{"formula": "SrZn3Sb3", "sg": "R-3, rhombohedral", "case": "neutral Sr-site vacancy, 28-atom supercell", "xc": "HSE", "DOS within ~0.4 eV of E_F [states/eV per atom]": 0.397}
{"formula": "SrScPt2Zn", "sg": "I-4m2", "case": "(100) surface, 6.3 Å film", "xc": "GGA-PBEsol", "surface energy [J m⁻²]": 1.16}
{"formula": "Ga2TeS", "sg": "C2/m", "case": "sheet, 2 layers", "xc": "GLLB-SC", "remark": "doubtful: the result may have an error that comes from the set-up or the analysis", "CBM effective mass [m0]": 0.23}
{"formula": "LaTl2BiSe4", "sg": "P2/m, monoclinic", "xc": "GW (G₀W₀@r²SCAN)", "computed bandgap energy [eV]": 1.14}